First-principles data

At the r2SCAN+D4 level, C6H12PON3 (R3m) shows a net magnetization of 0.00 Bohr magnetons per atom.
At the DFT-r2SCAN level, Pa4OsTe3 (Im-3m, cubic) shows a net magnetization of 1.06 Bohr magnetons per atom.
At the DFT-PBE level, Sc2Mg5TiNi2 (P4/mmm, tetragonal) shows a net magnetization of 0.00 Bohr magnetons per atom.
At the r2SCAN+D4 level, AlOBr (Pmmn, orthorhombic) shows a net magnetization of 0.00 Bohr magnetons per atom.
At the r2SCAN+rVV10 level, Cs2MgBe2Se4 (P4_2/mcm, tetragonal) shows a net magnetization of 0.00 Bohr magnetons per atom.
According to DFT-PBE, Mg5Be3B12 (P2/m, monoclinic) has a net magnetization of 0.00 Bohr magnetons per atom.
At the DFT-r2SCAN level, MgOsSn4 (I4/mcm, tetragonal) shows a net magnetization of 0.00 Bohr magnetons per atom.
According to vdW-DF-cx, ZnPtO3 (R3c, rhombohedral) has a net magnetization of 0.00 Bohr magnetons per atom.